Simulation summary

In5Si2 (space group P3m1)
functional: r2SCAN
density: 5.90 g cm⁻³
cohesive energy E$_c$: 3.04 eV/atom
N(E$_F$): 0.28 per eV per atom

CuGa2Si2 (space group R-3m)
functional: r2SCAN
volume per atom: 16.1 A^3/atom

Cr2Pt4Si (space group I4/mmm)
functional: r2SCAN
total magnetic moment per atom: 0.00 μB per atom

monoclinic Ga$_8$C (gallium carbide) (space group P2$_1$/m, #11)
functional: r2SCAN
heat of formation: 0.14 eV/atom